Simulation summary

1. Na6MgS4 in P63mc, V on Mg's site: r²SCAN with HSE06 band edges emission width at 300 K (hole capture at charge 0) 0.49 eV
2. 2H-AlN, cadmium at the aluminum position: PBE0 transition level above valence band (+1/0) 0.72 eV, transition level above valence band (0/-1) 1.36 eV
3. Ca3WO6 in R-3, calcium-on-tungsten antisite, site 3b at 0 0 0.5: r²SCAN with HSE06 band edges (remark: further charges may be stable) emission width at 300 K (electron capture at charge -1) 0.47 eV
4. Hg2CdZnS4 in I-42m, mercury vacancy, in the growth that favours it most: r²SCAN with HSE06 band edges (remark: further charges may be stable) formation energy with Fermi level at valence band top (charge +4) 0.91 eV, formation energy with Fermi level at valence band top (charge +2) 0.97 eV, formation energy with Fermi level at valence band top (charge 0) 1.91 eV, formation energy with Fermi level at valence band top (charge -2) 3.27 eV
5. Li2UCl6 in P-31c: r²SCAN+rVV10 sizes of spin moments (with spin-orbit coupling, U) 1.71 μB, net spin moment (with spin-orbit coupling) 1.85 μB per formula unit
6. AgCd2InSe4 in I-42m, strontium at the silver position, in the growth that favours it most: r²SCAN+rVV10 with HSE06 band edges formation energy with Fermi level in mid gap 1.01 eV
7. SrLaAuTe2S in Cmcm, (011) surface, Au (out of AuTe) termination above Te (out of AuTe) and S, from the bulk band edges: hybrid DFT (HSE06) electron affinity 4.10 eV
8. CuGa0.875Al0.125Se2 in I-42d, random mixed crystal: DFT (r2SCAN) volume 21.8 Å³/atom
9. ordered In0.875Al0.125P in F-43m, magnesium at the aluminum position: hybrid DFT (HSE06) transition level above valence band (0/-1) 0.06 eV, transition level below conduction band (0/-1) 1.64 eV
10. Cu2CdSiSeS3 in Cm, (001) surface, half a plane of Cu termination above SeS, from the bulk band edges: DFT (r2SCAN) ionization energy 4.84 eV
11. Ba4MnTaO8 in Cmmm, (111) surface, O termination above 2 Ba, from the bulk band edges: hybrid DFT (HSE06) electron affinity 0.85 eV
12. Sr2InGa2 in C2/m, (010) surface, ending in Sr2InGa2 over Sr2InGa2: DFT (r2SCAN) surface energy 0.80 J/m2